Calculations on Ga<sub>4</sub>AlPN<sub>3</sub>Sb (Cm) with PET-MAD-S 1.6 (machine-learned potential) yield a formation energy of -0.31 eV/atom.
With DFT-LDA, we obtain for hexacelsian (BaAl<sub>2</sub>Si<sub>2</sub>O<sub>8</sub>) (P-3) a formation energy of -3.37 eV/atom. As measured, BaAl2Si2O8 (phase not stated) has a formation enthalpy of -4222.1 kJ/mol, or -3.3661 eV/atom (298 K).
Calculations on Hf<sub>2</sub>ZrCo<sub>3</sub>Zn<sub>3</sub>In<sub>3</sub> (Imm2) with hybrid DFT (HSE06) yield a formation energy of -0.03 eV/atom.
With DFT (PBEsol), we obtain for Ga3InNAs3 (Pmm2) a formation energy of -0.11 eV/atom.